Simulation summary

elementary step HCOOH* → HCO* + OH* over Mo(110) in the presence of 2.9 preadsorbed (CH₃)₃CN species per nm², slab area 1.75 × 10⁻¹⁴ cm² per cell; r2SCAN+rVV10//rev-vdW-DF2 (remark: the same calculation in rev-vdW-DF2 missed its lab check on clean surfaces' barriers); activation energy from the adsorbed reactant: 0.36 eV; reverse barrier height, Eb,rev, from products at infinite separation on the surface: 1.85 eV
HCOOH* → COOH* + H* on EtCp-precovered Ru(101̄5) (1.8 EtCp/nm²), slab area 1.69 × 10⁻¹⁴ cm² per cell; rev-vdW-DF2 (remark: this method missed its lab check on clean surfaces' barriers; an adsorbed state may be short-lived; the saddle is mainly another motion than the bond's breaking); activation energy from the adsorbed reactant: 0.15 eV
the reaction AlH(N(CH3)2)2* → AlH(N(CH3)2)* + N(CH3)2* on Al-terminated NiAl(100); RPBE//rev-vdW-DF2; activation energy from the adsorbed reactant: 0.82 eV; ETS relative to the gas-phase reactant: -1.13 eV
the reaction Al(N(CH3)2)3* → Al(N(CH3)2)2* + N(CH3)2* on Al/Sc-terminated Al3Sc(111) precovered with 2.5 (Cp) per nm², 2.03 nm² cell; rev-vdW-DF2 (remark: this method missed its lab check on clean surfaces' barriers; the surface itself rearranges); activation energy from the adsorbed reactant: 0.75 eV; ETS relative to the gas-phase reactant: -0.25 eV; difference in gas-referenced transition-state energy between the covered and clean surfaces (covered − clean): 1.29 eV
elementary step Si₃H₈* → SiH₃SiH₂SiH₂* + H* on the Si termination of Mo₃Si(110) at 17.0 nm⁻² O precoverage, slab area 1.35 × 10⁻¹⁴ cm² per cell; RPBE//rev-vdW-DF2 (remark: the surface itself rearranges; the layer rearranges into a lower form than its reference; an adsorbed state may be short-lived; it may split as it lands; the layer has a lower arrangement that the search missed; counts from the reactant's rearranged layer; the top may be too high, as its layer is in a higher form than the reactant's; the search may have missed a lower arrangement of the layer; may include a further rebuilding of the surface; a lower path, on which other bonds change too, may exist; the reactant is unbound in this method, so this means little); activation energy from the adsorbed reactant: 1.42 eV
HCN* → CH* + N* on Al/Ru-terminated RuAl(110); r2SCAN+rVV10//rev-vdW-DF2 (remark: the same calculation in rev-vdW-DF2 missed its lab check; the slab's lower magnetic state isn't used); activation energy from the adsorbed reactant: 1.48 eV; ETS relative to the gas-phase reactant: -1.10 eV
Ir(CH₂CHCH₂)(CO)₃* → Ir(CH₂CHCH)(CO)₃* + H* on Ir(111); rev-vdW-DF2 (remark: this method missed its lab check; a bond is so stretched that an adsorbate may be little more than its pieces; a ligand is bound by another atom than usual; the barrier may be far too high, as the path may not begin at the reactant's lowest pose; it probably has a faster way to split); activation energy from the adsorbed reactant: 0.66 eV
reaction Rh(EtCp)(cod)* → Rh(EtCp)* + cod* on Rh(111) precovered with 1.3 (EtCp) per nm², 1.57 nm² cell, cod: 1,5-cyclooctadiene; r2SCAN+rVV10//rev-vdW-DF2 (remark: the same calculation in rev-vdW-DF2 missed its lab check on clean surfaces' barriers; DFT didn't follow the whole path; the slab's lower magnetic state isn't used); activation energy from the adsorbed reactant: 1.58 eV
reaction Mo(CO)* → Mo* + CO* on Mo/Si-terminated tetragonal MoSi2(110); rev-vdW-DF2 (remark: this method missed its lab check); activation energy from the adsorbed reactant: 0.05 eV
the reaction SiCl3OC(CH3)(CHC(CH3)(O))* → acac* + SiCl3* on Co/Si-terminated CoSi2(110), acac: acetylacetonate; r2SCAN+rVV10//rev-vdW-DF2 (remark: the same calculation in rev-vdW-DF2 missed its lab check; a lower, chelated state may have been missed; only an estimate, as no saddle converged); activation energy from the adsorbed reactant: 0.53 eV
reaction Ti(N(CH3)2)2Cl2* → Ti(CH3NCH2)(N(CH3)2)Cl2* + H* on Si-terminated C54-TiSi2(111) precovered with 5.1 I per nm², slab area 1.36 × 10⁻¹⁴ cm² per cell; r2SCAN+rVV10//rev-vdW-DF2 (remark: the same calculation in rev-vdW-DF2 missed its lab check on clean surfaces' barriers); activation energy from the adsorbed reactant: 1.33 eV; ETS relative to the gas-phase reactant: 0.65 eV
decomposition of adsorbed Co(CO)₂(NO) to adsorbed Co(CO)₂ and adsorbed NO on the Co(0001) surface; r2SCAN+rVV10//rev-vdW-DF2 (remark: the same calculation in rev-vdW-DF2 missed its lab check; a ligand is bound by another atom than usual; the top lies below the separated reactants or products); activation energy from the adsorbed reactant: 0.01 eV